Computed values

Formula	Space group	Method	Electronic permittivity by r2SCAN	experimental value
LiCuO2	Cmme	r2SCAN	6.08	-
CaO	-	r2SCAN	3.53	electronic permittivity = 3.28 (square of refractive index, labelled sodium D line)